Task: estimate the HSEsol result for a (100) slab of SrNi2ZnF8 (strontium nickel zinc fluoride) (space group Cmmm) (10.2 Å slab).
Answer: ionization potential 9.08 eV

Q: What does r2SCAN meta-GGA give for the (11-20) YLaGeSe surface (space group R3m) (4.2 Å slab)?
A: The ionization potential is 3.60 eV.